Computed values

PBEsol gives CuMn2BiSe4 [Cm, no. 8] (-2% [010] uniaxial strain) a distance from Cu to its farthest first-shell neighbor of 2.427 Å and a strain averaged over the two transverse directions of 0.697 %.